Simulation summary

Calculations on cubic Tl2SnCl6 in Fm-3m with mBJ yield a conduction-band effective mass of 0.65 m_e. Calculations on CdBe4S3Te2 in Imm2 (+3.38% shear strain between [001] and [100]) with PBEsol yield a conduction-band effective mass of 0.57 m_e. Calculations on BaSrZrS4 in I4mm with r2SCAN (remark: doubtful) yield a conduction-band effective mass of 0.28 m_e. Calculations on tetragonal RbMgAs in P4/nmm with TASK yield a conduction-band effective mass of 0.34 m_e. With TASK, we obtain for rhombohedral Ag3NbS3Te in R3m a conduction-band effective mass of 1.64 m_e. Calculations on Mg2Al2Se5 in P-3m1 (at 3 GPa) with GLLB-SC (remark: doubtful: the result may have an error that comes from the set-up or the analysis) yield a conduction-band effective mass of 0.39 m_e. With r2SCAN+rVV10, we obtain for C10H4N2S2 in P21/c a conduction-band effective mass of 2.38 m_e. Calculations on hexagonal WSSe in P-6m2 (-0.5% (0001) biaxial strain) with GFN1-xTB (tight binding) (remark: doubtful: it relaxed to a cell whose proportions differ from the given one's by over 8%) yield a conduction-band effective mass of 0.59 m_e. Calculations on triclinic PdS6Br2 in P-1 (uniaxial strain ∥ [001]: -0.5%) with rev-vdW-DF2 (remark: doubtful) yield a conduction-band effective mass of 1.08 m_e. Calculations on MgBe4SSe4 in R3m (+3% biaxial strain in the (10-10) plane) with r2SCAN yield a conduction-band effective mass of 0.40 m_e. Calculations on monoclinic Cd4HfSiO8 in P2/m with r2SCAN yield a conduction-band effective mass of 0.24 m_e. Calculations on tetragonal ordered CdSe0.2Te0.8 in I-4m2 with PBEsol yield a conduction-band effective mass of 0.05 m_e. Calculations on hexagonal RbIn2TlSe4 in P-6m2 with HSE06 yield a conduction-band effective mass of 0.30 m_e. With r2SCAN+D3(BJ), we obtain for triclinic C20H10I8O4 in P-1 (remark: doubtful) a conduction-band effective mass of 2.56 m_e. Calculations on CdI2-type NiO2 (uniaxial [0001] strain of +3%, laterally clamped) with LAK yield a conduction-band effective mass of 0.92 m_e. With PBEsol, we obtain for Mg3SSe2 in Immm (remark: doubtful) a conduction-band effective mass of 0.30 m_e. With PBEsol, we obtain for hexagonal RbCsSc2S4 in P-6m2 a conduction-band effective mass of 0.57 m_e. Calculations on monoclinic MgBe3Ge4P8 in C2 with HSE06 yield a conduction-band effective mass of 0.61 m_e. With AK13, we obtain for BaSrCa2Bi2O in I4mm a conduction-band effective mass of 0.29 m_e. Calculations on monoclinic HgZn3SSe3 in Cm (+1.2% (001) biaxial strain) with PBEsol yield a conduction-band effective mass of 0.06 m_e. Calculations on monoclinic C5H8Se3 in C2/c (lattice fixed to that of C5H8Te3) with r2SCAN+rVV10 yield a conduction-band effective mass of 2.71 m_e. Calculations on B-Ta2O5 (+2% (100) biaxial strain, out-of-plane dimension fixed) with PBEsol yield a conduction-band effective mass of 1.28 m_e. With PBEsol, we obtain for tetragonal ordered Hf0.75Zr0.25O2 in P-4m2 (-2% (001) biaxial strain) a conduction-band effective mass of 1.00 m_e. Calculations on tetragonal ordered ZnS0.5Te0.5 in I-42d with LDA yield a conduction-band effective mass of 0.12 m_e. With TPSS, we obtain for monoclinic CaO6Br2 in C2/c (remark: doubtful) a conduction-band effective mass of 1.16 m_e. With r2SCAN, we obtain for trigonal Zr2SnS2Se4 in P3m1 a conduction-band effective mass of 0.48 m_e. Calculations on cubic TaCoSi in F-43m with r2SCAN+rVV10 yield a conduction-band effective mass of 1.48 m_e. With LDA, we obtain for KMg4PAs2 in P4/mmm a conduction-band effective mass of 0.37 m_e. With PBEsol, we obtain for rhombohedral KScTe2 in R-3m a conduction-band effective mass of 0.59 m_e. Calculations on monoclinic C2H12Ga2N2 in P21/c (under 2 GPa) with vdW-DF-cx yield a conduction-band effective mass of 1.63 m_e. As measured, unstrained GaN (zincblende, F-43m) has an electron mass of 0.15 m_e (band edge). With mTASK, we obtain for zinc-blende GaN in F-43m (-1.6% uniaxial strain along [110]) a conduction-band effective mass of 0.17 m_e. With HSE06, we obtain for trigonal Ca3Al3Sn2NbO14 in P321 a conduction-band effective mass of 0.53 m_e.